Simulation summary

the C-site vacancy in the interface region of SiO2 on a 4H-SiC(1-100) substrate (4H-SiC side of interface 2, depth 2.1 Å, site with 4 Si neighbors) was studied in r2SCAN (remark: one site in one model; the defect moves or rebonds away from this site; the same calculation in HSE06 missed its lab check), where its Fermi level above the 4H-SiC VBM at which charge states +2 and +1 have equal formation energy equals 1.19 eV and its Fermi level above the 4H-SiC VBM at which charge states +1 and 0 have equal formation energy equals 1.91 eV.